Computed values

Crystal, Case, Theory, Remark, E(pre-reaction complex) − E(surface) − E(gas-phase reactant) [eV], net energy change from isolated reactants to isolated products [eV], E_rxn at the preferred site among those considered (non-interacting reactants to non-interacting products) [eV], "Energy change on going from infinitely separated reactants to surface-bound products, before any desorb [eV]", Energy change on desorption of the product molecule (adsorbed → gas) [eV]
α-cristobalite SiO2(101) with 4.9 single silanols per nm², "reaction O-B(OEt)2* + H2O → O-B(OH)(OEt)* + EtOH (co-reactant's ligand exchange; following O-H* + B(OEt)3 → O-B(OEt)2* + EtOH; the grafted B is bonded to one O of the surface), 1.63 nm² cell", r²SCAN+rVV10, not checked against measurements, -0.74, 0.31, 0.08, -0.60, 0.91